Simulation summary

barium lead tin oxide Ba3PbSn2O9 (P-3m1, trigonal), neutral Sn vacancy, 30 atoms/cell | DFT (PBEsol) | D(E) averaged from about 0.4 eV below to about 0.4 eV above EF: 0.763 states/eV per atom